DFT results

| crystal | symmetry | system | functional | result |
|---|---|---|---|---|
| Cs3CuSi2Te2S4 | C2/c, No. 15 | - | r2SCAN+rVV10 | calculated minimum vertical gap between the valence and conduction bands 1.40 eV |
| Li2CoSiO4 | Pmn21 | - | r2SCAN+U | calculated band gap 3.84 eV |
| Rh4GaGeAs2 | P1 | (010) surface | r2SCAN+rVV10 | γ_surf 1.12 J m⁻² |
| KBiO2 | C2/c, No. 15 | - | HSE06 hybrid DFT | magnetic moment per atom 0.00 μ_B/atom |